Q: What does PBE0@PBE give for the (110) surface of Li3Cl2I (space group I4/mmm) (11.0 Å film)?
A: The conduction band minimum below the vacuum level is 0.96 eV.

Q: What does DFT-PBEsol give for a sheet of ScSbSeTe2 (remark: doubtful)?
A: The conduction band minimum below the vacuum level is 4.03 eV.

Task: estimate the DFT-PBEsol result for ordered AlP₀.₇₅As₀.₂₅(010) (space group Cm, #8) (film thickness 9.8 Å).
Answer: conduction band minimum below the vacuum level 4.77 eV

Task: estimate the DFT (LDA) result for the neutral S vacancy (3-fold site) in a sheet of titanium trisulfide (32-atom host supercell) (remark: doubtful).
Answer: conduction band minimum below the vacuum level 5.33 eV

Task: estimate the PBE+D3(BJ) result for a sheet of rhombohedral Sb2Se3 (space group R-3m) (3 layers).
Answer: conduction band minimum below the vacuum level 4.93 eV
Experiment gives Sb2Se3 (Pnma) an electron affinity of 4.15 eV.

Q: What does DFT-PBEsol give for the (11-20) surface of Cd2AsCl (space group R3m) (8.8 Å film)?
A: The conduction band minimum below the vacuum level is 4.38 eV.

Task: estimate the HSE06@PBE result for a two-dimensional (2D) nanosheet of Bi₃SbS₆ (remark: doubtful).
Answer: conduction band minimum below the vacuum level 4.12 eV

Task: estimate the DFT-PBE result for a two-dimensional (2D) nanosheet of gallium(II) sulfide.
Answer: conduction band minimum below the vacuum level 3.93 eV

Q: What does rev-vdW-DF2 give for a two-dimensional (2D) nanosheet of ZrSnS₄ (space group P2/m, #10) (1L)?
A: The conduction band minimum below the vacuum level is 6.49 eV.

Task: estimate the hybrid DFT (HSE06) result for a sheet of CdCl2-type CoCl2 (space group R-3m) (1 layer).
Answer: conduction band minimum below the vacuum level 4.03 eV

Task: estimate the DFT (LDA) result for the (11-20) surface of NaNbO3 (space group R3c) (10.8 Å film).
Answer: conduction band minimum below the vacuum level 4.29 eV

Q: What does DFT-PBE give for a thin film exposing the (110) face of titanium dioxide (approximately 10 Å thick)?
A: The conduction band minimum below the vacuum level is 5.98 eV.

Task: estimate the DFT-PBEsol result for a sheet of SnSb2Te4 (space group R-3m) (1 layer).
Answer: conduction band minimum below the vacuum level 4.33 eV

Task: estimate the hybrid DFT (HSE06) result for MgZn₂O₃(010) (space group Imm2, #44) (film thickness 14.7 Å).
Answer: conduction band minimum below the vacuum level 3.92 eV

Q: What does DFT (r2SCAN) give for the (100) surface of MgHg2Te3 (space group I-4m2) (4.6 Å film)?
A: The conduction band minimum below the vacuum level is 3.74 eV.

Q: What does DFT-PBE give for CsCl-type rubidium bromide(110) (film thickness 17.3 Å)?
A: The conduction band minimum below the vacuum level is 1.22 eV.

Q: What does HSE06@PBE give for a two-dimensional (2D) nanosheet of ordered BiSbSe₁.₅Te₁.₅ (remark: doubtful)?
A: The conduction band minimum below the vacuum level is 4.78 eV.

Q: What does DFT-PBE give for Ga₃ScAl₂N₆(10-10) (space group P31m, #157) (film thickness 14.5 Å)?
A: The conduction band minimum below the vacuum level is 3.44 eV.

Q: What does revPBE give for a (010) film of Ga2AlP3 (about 12 Å thick ({110} on the underlying cubic axes))?
A: The conduction band minimum below the vacuum level is 4.18 eV.

Q: What does vdW-DF-C09 give for ordered Ge₀.₅Si₀.₅O₂(001) (space group P2/c, #13) (film thickness 7.0 Å)?
A: The conduction band minimum below the vacuum level is 4.62 eV.

Q: What does hybrid DFT (HSE06) give for alumina(11-20) (space group R3m, #160) (film thickness 7.5 Å)?
A: The conduction band minimum below the vacuum level is 2.81 eV.
In the lab, Al2O3 (phase not stated) shows an electron affinity of 1.92 eV.

Q: What does PW91 give for the (100) surface of MgZnO2 (space group Pmn21) (8.2 Å film)?
A: The conduction band minimum below the vacuum level is 3.36 eV.

Task: estimate the DFT-PBEsol result for the (0001) surface of α-quartz SiO2 (space group P3221) (9.1 Å film).
Answer: conduction band minimum below the vacuum level 4.66 eV
Experiment gives SiO2 (amorphous) an electron affinity of 0.9 eV (298 K).

Q: What does PBE0@PBE give for ordered Ca₂Si₀.₅Ge₀.₅(101) (space group P4/mmm, #123) (film thickness 16.4 Å)?
A: The conduction band minimum below the vacuum level is 1.68 eV.

Task: estimate the DFT-PBEsol result for ordered Mg₀.₅Cd₀.₅Se(110) (space group I-42d, #122) (film thickness 4.2 Å).
Answer: conduction band minimum below the vacuum level 3.66 eV

Task: estimate the PBE+D4 result for NaAuTe(11-20) (space group P6₃/mmc, #194) (film thickness 4.7 Å).
Answer: conduction band minimum below the vacuum level 3.00 eV

Q: What does DFT-PBE give for Al₂Si₂O₇(001) (space group C2/c, #15) (film thickness 4.4 Å)?
A: The conduction band minimum below the vacuum level is 2.47 eV.

Task: estimate the HSE06+D3(BJ) result for a thin film exposing the (11-20) face of Ge₃C (approx. thickness 7 Å, Sn instead of the outermost Ge) (remark: doubtful: the step to a band edge, which was taken from another method's bands, may not hold here).
Answer: conduction band minimum below the vacuum level 3.95 eV

Q: What does HSE06@PBE give for wurtzite zinc selenide(10-10) (space group P6₃mc, #186) (film thickness 14.0 Å)?
A: The conduction band minimum below the vacuum level is 3.89 eV.
Experiment gives ZnSe (F-43m) an electron affinity of 4.06 eV.

Task: estimate the PBEsol+D3(BJ) result for a two-dimensional (2D) nanosheet of In₃Ga₃SeS₂Te₃ (remark: doubtful).
Answer: conduction band minimum below the vacuum level 4.52 eV

Task: estimate the DFT (r2SCAN) result for cadmium antimonide(001) (space group Pbca, #61) (film thickness 4.3 Å).
Answer: conduction band minimum below the vacuum level 3.43 eV

Q: What does DFT (r2SCAN) give for Sn₂CGe(100) (space group Pmn2₁, #31) (film thickness 7.8 Å)?
A: The conduction band minimum below the vacuum level is 4.13 eV.